Compound, Symmetry, System, Functional, Remark, Result
amorphous In-Zn mixed oxide with a molar In-to-Zn ratio of 1:3, -, "Zn atom (bonded to 5 O at 1.95 to 2.39 Å), melt-quench model no. 1, without defects", DFT-r2SCAN, such values missed their lab check; a learned potential made the glass, ⁶⁷Zn NMR quadrupolar coupling parameter C_Q -15.5 MHz; EFG tensor asymmetry 0.36
organosilicate glass (SiCOH) with 25% of the bridging O atoms replaced by CH2 (Si32C16O48H32 supercell), -, "reaction Si-C + H2 → Si-H + H-C of one molecule with one Si-C bond, one representative site, still adsorbate-free, r(Si–C) = 1.86 Å, first shell of attacked Si: 2 O + 2 C, of leaving C: 2 H + 2 Si, at 107°, 110° and 115° from the C–Si bond", r²SCAN+rVV10, the glass is a bond-switching model, Bader effective charge of the Si being attacked 3.04 e; AIM charge on the departing carbon atom -1.40 e
RhSi, Pnma, "free-standing 0.75 nm diameter [010] nanowire, wire stoichiometry Rh5Si5, 10 atoms in the 1D unit cell, temperature 300 K, axial current flow", DFT-r2SCAN, "not checked against measurements; magnetic here, unlike the bulk, perhaps spuriously; functionals differ widely on its moments; its moments gain little, and may vanish with more k-points", ballistic conductance 2.72 G₀; conductance per unit cross-section in the ballistic limit 0.476 ×10¹⁵ S/m²; area-normalized ballistic conductance relative to bulk 1.26; fraction of bulk conductivity at the same constant scattering time 0.915; G↑/(G↑ + G↓) in the ballistic limit (↑ = majority spin) 46 %
"Al-terminated θ-CuAl2(110) with a flat, clean surface", -, "terminated with the top layer 0.77 Å above the next ((Cu)) layer, (1×1) surface cell", r²SCAN + Boltzmann transport, this method missed its lab check on pure metals, "drift-momentum loss fraction 1 − p on electron scattering (specular = 0) 0.248; excess resistivity × film thickness per surface, thick-film limit, mean over current directions 3.25 μΩ cm nm; excess resistivity × film thickness per surface, thick-film limit, for current flow along [001] 2.19 μΩ cm nm; excess resistivity × film thickness per surface, thick-film limit, for current flow along [1-10] 4.31 μΩ cm nm; fraction of drift momentum lost in electron scattering, 1 - p, before relaxation (0 if specular) 0.340; thickness-normalized surface resistivity contribution, Δρ·t per surface, thick film, hypothetical perfectly diffuse surface 13.10 μΩ cm nm"
α-Al2O3, -, "complex formed by a missing O atom and Ge on the Al site, minimum-energy configuration at every charge state", DFT-HSE06, not checked against measurements, "V_rel (q = -1, EF = VBM) 9.3 Å³; Ω_rel for q = -1 with EF at the conduction-band minimum 1.1 Å³; biaxial strain coefficient of the formation energy ((001) plane, tensile strain positive) in charge state -1, Fermi energy at the valence-band maximum -359 meV/%; strain derivative of the defect formation energy for uniaxial stress along [100] (tensile strain positive), charge state -1, EF at the VBM, minimum over defect orientations -130 meV/%; max. dE_f/dε over orientations (uniaxial stress ∥ [100], tensile ε > 0, q = -1, EF = E_VBM) -117 meV/%"
gas-phase dissociation RhMeCl2⁺ → RhCl2 + CH3⁺, -, -, ωB97M-V//ωB97X-D3(BJ), not checked against measurements; a ground state's spin is unsure, fragmentation energy at 0 K 2.07 eV
the gas-phase reaction Zr(N(CH3)2)3Cp → Zr(CH3NCH2)(N(CH3)2)Cp + HN(CH3)2, -, -, rev-vdW-DF2//PBE0-D3(BJ), the same calculation in ωB97M-V missed its lab check on main-group barriers; the saddle lies below the separated products, "one-step enthalpy of activation, 298 K 109.2 kJ mol⁻¹"
Si (Fd-3m) with Ga on 0.463% of the Si sites (2.3×10²⁰ cm⁻³), -, "periodic array of neutral dopants, at the undoped r2SCAN lattice, no spin-orbit coupling", TASK on r²SCAN geometries, not checked against measurements, "hole–dopant coupling strength (RMS matrix element × cell volume, Δk = 0.39 Å⁻¹, 0.12 eV from the VBM) 120 eV Å³"
molybdenum adatom on free-standing single-layer phosphorene, -, -, dielectric-dependent range-separated hybrid r²SCAN, -, preferred charge state when the Fermi level lies at the middle of the band gap 0.00 e; upper limit of the stable charge-state range 1 e; lowest stable charge state -1 e
FeCl2 (10-14), -, "reaction Fe(PMe3)2* + 2 Cl* → Fe vacancy + FeCl2(PMe3)2(g) at a top Fe atom (originally bonded to 5 Cl), lateral cell area of 1.50 nm²", RPBE//r²SCAN+rVV10, not checked against measurements; includes a rearrangement of the surface; its electronic state is in doubt; the vacancy's form may be peculiar to r2SCAN+rVV10, etch product desorption energy -1.49 eV
Cl/Si(001)-(2×1) surface, -, "reaction AsH3(g) + Cl* → AsH2* + HCl(g) (exchange with a surface group; the two bonds swap partners) at a surface Ge atom next to Si, periodic cell with a 2.36 nm² cross section", HSE06-D3(BJ)//r²SCAN+rVV10 with a CCSD(T) cluster correction, not checked against measurements; includes a rearrangement after desorption, volatile by-product desorption energy -0.19 eV
Si, -, "Cl interstitial, defect charge of +1", HSE06 (partly with r²SCAN force constants) + T-matrix, "not checked against measurements; from a small supercell, whose images affect the defect strongly; rough, as an atom is too loosely held to be harmonic", frequency of resonant phonon scattering 1.4 THz
BH* → B* + H* on F-precovered Rh(111) (13.9 F/nm²), -, simulation cell of 1.01 nm² in the surface plane, optB88-vdW//rev-vdW-DF2, not checked against measurements; an adsorbed state may be short-lived; an adsorbed atom has sunk below the surface, ΔE_rxn (species adsorbed separately) 1.63 eV
"dried amorphous SiO2, with strained, exposed Si and 1.4 free OH per nm²", -, "surface Si atom (bonded to 4 O, and to N of the adsorbate; 1.5 Å below the adsorbate-free surface's top heavy atom) beside intact adsorbed HNMe2, coverage 0.69 per nm²", PBEsol ΔSCF on r²SCAN+rVV10 geometries, "its lab check passed, but had no case like this; one small patch, and a learned potential made the glass; the surface is metastable, as it has a lower form", "Si 2p3/2 core ionization energy (relative to the vacuum level of the surface with no adsorbate, calibrated using one experimental peak) 108.90 eV; ΔBE(Si 2p3/2) vs. the substrate peak 0.33 eV"
amorphous In-Ga-Zn oxide (In:Ga:Zn = 1:3:2), -, "In atom (bonded to 6 O; 3.77 Å from the defect) at an O vacancy holding one H (charge +1; as H on metal; the missing O was bonded to 1 In and 3 Ga; nearest metals Ga at 1.6 Å, Ga at 2.3 Å, In at 2.4 Å, Ga at 2.5 Å and Ga at 3.1 Å)", LAK on r²SCAN geometries, "such values missed their lab check, which had only other elements; a learned potential made the glass", ¹¹⁵In quadrupolar coupling constant C_Q 150 MHz
Si(110) with an overlayer of SiO2 (model 2), -, O atom (bonded to 2 Si at 1.59 to 1.60 Å with an angle of 144°; 3.7 Å into the amorphous SiO2 from the interface) in a stack, PBEsol ΔSCF on HSE06 geometries, atoms' shifts narrowly missed their lab check; one small model of the interface, "O 1s chemical shift from the average binding energy in the bulk-like region of the amorphous SiO2 -0.16 eV; O 1s BE shift due to initial-state effects, relative to the average BE inside the a-SiO2 layer -0.27 eV; final-state contribution to the O 1s core-level shift relative to the mean line inside the amorphous SiO2 0.11 eV"